We ran r2SCAN+rVV10 on antipolar Pbca-HfO2 with 6.25% of the host cations replaced by cerium (epitaxial constraint: polar phase (001), biaxial strain 0%, orientation of lowest energy for this phase, 1 SQS, Hf30Ce2O64) and found that its effective coordination number of Ce is 6.8, its mean bond length of Ce is 2.259 Å, its effective coordination number of Hf is 6.9, its mean bond length of Hf is 2.136 Å, its effective coordination number of O is 3.4 and its mean bond length of O is 2.139 Å.

We ran r2SCAN+rVV10 on the polar Pca2₁ phase of ZrO2 with 6.25 cat.% Ce ((001) growth plane, -1% biaxial strain, disorder represented by a single quasi-random Zr30Ce2O64 supercell) and found that its effective coordination number of Ce is 6.7, its mean bond length of Ce is 2.258 Å, its effective coordination number of Zr is 6.8, its mean bond length of Zr is 2.141 Å, its effective coordination number of O is 3.4 and its mean bond length of O is 2.145 Å.

When tetragonal (P42/nmc) Hf0.5Zr0.5O2 with Ce on 9.38% of the cation sites (stress-free, one quasi-random Zr15Hf14Ce3O64 cell) is calculated with r2SCAN+rVV10, the effective coordination number of Ce is 7.7, the mean bond length of Ce is 2.301 Å, the effective coordination number of Hf is 6.5, the mean bond length of Hf is 2.138 Å, the effective coordination number of Zr is 6.8 and the mean bond length of Zr is 2.163 Å.

When Hf0.5Zr0.5O2:Ce (6.25 cat%) in the monoclinic P21/c phase (epitaxial constraint: polar phase (001), biaxial strain 0%, orientation of lowest energy for this phase, 1 SQS, Hf15Zr15Ce2O64) is calculated with r2SCAN+rVV10, the effective coordination number of Ce is 6.7, the mean bond length of Ce is 2.248 Å, the effective coordination number of Hf is 6.7, the mean bond length of Hf is 2.129 Å, the effective coordination number of Zr is 6.7 and the mean bond length of Zr is 2.143 Å.